DFT results

Q: What does r²SCAN+rVV10 with HSE06 band edges give for the CoO (100)/NiO (100) interface?
A: The VBO (CoO − NiO) is 0.582 eV and the CBO (CoO − NiO) is -0.432 eV.